MnSnBi in Fmmm was studied in DFT-PBEsol, where its density of states within about 0.2 eV of the Fermi level equals 0.632 states/eV per atom, its spin polarisation near the Fermi level equals -19.00 % and its largest spin moment on one atom equals 3.079 μB.

Within DFT-PBE, V$_{4}$C$_{3}$N in Pm-3m (on the lattice of Ti4C3N) is found to have a density of states within about 0.2 eV of the Fermi level of 0.714 states/eV per atom and a largest spin moment on one atom of 0.000 μB.

NiCoAl$_{2}$ in P4/mmm was studied in DFT-PBEsol, where its density of states within about 0.2 eV of the Fermi level equals 0.587 states/eV per atom and its mean Fermi velocity equals 3.558 10⁵ m/s.

Mn6AlSnC2 in P4/mmm was studied in rSCAN, where its density of states within about 0.2 eV of the Fermi level equals 0.725 states/eV per atom, its spin polarisation near the Fermi level equals -22.63 % and its largest spin moment on one atom equals 2.762 μB.